DFT results

According to r²SCAN, BaNa2O6Si2 [P21, no. 4] has an elastic constant (C44) of 44.4 GPa, an elastic constant (C55) of 18.9 GPa, an elastic constant (C66) of 32.3 GPa, an elastic constant (C15) of -1.1 GPa, an elastic constant (C25) of -9.0 GPa and an elastic constant (C35) of -0.9 GPa.
At the r²SCAN+U+rVV10 shifted to the HSE06 gap level, Al2Br6I2Mn [C2/m, no. 12] shows a refractive index at 589 nm (along b) of 1.83, a refractive index at 589 nm (at 4° from a) of 1.91 and a refractive index at 589 nm (nearly perpendicular to the ab plane) of 1.96.
At the r²SCAN+rVV10 level, AsCl4Tl [P21/c, no. 14] shows a theoretical least direct gap of 3.44 eV and a theoretical band gap with spin-orbit coupling of 3.23 eV.
According to r²SCAN+rVV10, InTe2 [C2/m] has a plasma frequency of 0.51 eV, a rms Fermi velocity of 2.46 ×10⁵ m/s, a resistivity times mean free path of 529 ×10⁻¹⁶ Ω m², a lowest plasma frequency of 0.27 eV, a highest plasma frequency of 0.64 eV and a resistivity times mean free path along best axis of 359 ×10⁻¹⁶ Ω m².
At the r²SCAN shifted to the HSE06 gap with spin–orbit coupling level, cubic lead hafnium oxide [Pm-3m, no. 221] shows a refractive index at long wavelengths of 2.44, an electronic permittivity of 5.96, a refractive index at 589 nm of 2.57, a Abbe number of 14, an onset of direct absorption at 1 per μm of 3.10 eV and a theoretical onset above band gap of 0.00 eV.
According to r²SCAN+rVV10, C27H29NO6S [P1, no. 1] has a field gradient Vzz (N) of -11.3 ×10²¹ V/m², a field gradient's asymmetry (N) of 0.21, a quadrupole coupling size (N) of 5.57 MHz, a highest NQR line (N) of 4.47 MHz, a field gradient Vzz (S) of -1.68 ×10²¹ V/m² and a field gradient's asymmetry (S) of 0.47.
At the r²SCAN+U+rVV10 level, Cl8CsCu2Tc [C2/m, no. 12] shows a site moments (Cu) of -0.22 μB and a site moments (Tc) of 1.97 μB.
According to r²SCAN+U, Cr3Fe3Li4O16Sn2 [P1, no. 1] has a volume of 10.3 Å³/atom.
According to r²SCAN+rVV10, Li3Sc2PuTe6 [C2/m] has an electron mass (at 9° from a) of 6.2 m_e, an electron mass (along b) of 10 m_e and an electron mass (at 9° from the normal to the ab plane) of 24 m_e.
According to r²SCAN, B2ClO4Yb [P-1, no. 2] has an energy above hull of 38 meV/atom, a cohesive energy of 6.11 eV/atom, a density of 4.83 g/cm³ and a formation energy with spin-orbit coupling of -2.738 eV/atom.
At the r²SCAN level, CuMnHfSe4 [Imma] shows a plasma frequency of 1.76 eV, a rms Fermi velocity of 2.99 ×10⁵ m/s, a resistivity times mean free path of 50.7 ×10⁻¹⁶ Ω m², a lowest plasma frequency of 1.54 eV, a highest plasma frequency of 2.02 eV and a resistivity times mean free path along best axis of 42.7 ×10⁻¹⁶ Ω m².
According to r²SCAN, Bi2Ca4O9 [P-3c1, no. 165] has a gap slope with pressure of 35.8 meV/GPa, a theoretical gap slope with log volume of -3.90 eV, a theoretical least direct gap slope with log volume of -3.52 eV and a hydrostatic bulk modulus of 109 GPa.
According to r²SCAN+rVV10, KLaPb2Se4 [P2/m, no. 10] has an electron mass (along b) of 0.23 m_e, an electron mass (at 9° from the normal to the ab plane) of 0.44 m_e and an electron mass (at 9° from a) of 1.5 m_e.
According to r²SCAN, Pd13Sb2 [P-1, no. 2] has a volume of 15.5 Å³/atom.
According to r²SCAN, RhP (rhodium monophosphide) [Pnma, no. 62] has an electrons per atom (filled shells, Rh 4d) of 8.1, a band centre from the Fermi level (filled shells, Rh 4d) of -3.91 eV, an electrons per atom (filled shells, P 3p) of 3.4 and a band centre from the Fermi level (filled shells, P 3p) of -5.47 eV.
At the r²SCAN+rVV10 level, C12H10Br2N2 [P21/c, no. 14] shows a distance to the next valence band of 0.00 eV.
According to r²SCAN+U, YPuO4 [P4/mmm] has a site moments (Pu) of 2.95 μB and a site moments (O) of -0.07 μB.
According to r²SCAN, La3Pd2Rh2Sn4 [Immm, no. 71] has a field gradient Vzz (Rh) of -1.54 ×10²¹ V/m², a field gradient's asymmetry (Rh) of 0.10, a field gradient Vzz (Pd) of 14.8 ×10²¹ V/m², a field gradient's asymmetry (Pd) of 0.38, a quadrupole coupling size (Pd) of 237 MHz and a highest NQR line (Pd) of 69.1 MHz.
According to r²SCAN+rVV10, LiTl2RhCl6 [P-3m1] has a field gradient Vzz (Rh) of 0.59 ×10²¹ V/m², a field gradient's asymmetry (Rh) of 0.00, a field gradient Vzz (Cl) of 17.1 ×10²¹ V/m², a field gradient's asymmetry (Cl) of 0.11, a quadrupole coupling size (Cl) of 33.8 MHz and a highest NQR line (Cl) of 16.9 MHz.
According to r²SCAN, layered perovskite strontium pyroniobate [Cmc21, no. 36] has a bulk over shear modulus of 1.78, a longitudinal sound speed of 6.10 km/s, a transverse sound speed of 3.46 km/s, a mean sound speed of 3.85 km/s, a Debye temperature of 476 K and a minimum lattice thermal conductivity of 1.3 W/(m K).
According to r²SCAN, GaRh2W [P4/mmm, no. 123] has an electrons per atom (filled shells, Ga 4p) of 2.2 and a band centre from the Fermi level (filled shells, Ga 4p) of -4.75 eV.
At the r²SCAN+U level, CaCd2NpO6 [R3, no. 146] shows a mean Bader charge (Ca) of 1.61 e, a mean Bader charge (Cd) of 1.32 e, a mean Bader charge (Np) of 2.82 e and a mean Bader charge (O) of -1.18 e.
According to r²SCAN+rVV10, Br5Tl [Cm, no. 8] has an electron mass (at 5° from c) of 0.53 m_e, an electron mass (along b) of 4.6 m_e and an electron mass (at 5° from the normal to the bc plane) of 8.8 m_e.
At the r²SCAN level, Gd6NiS14Si2 [P3, no. 143] shows a net moment of 0.00 μB/atom.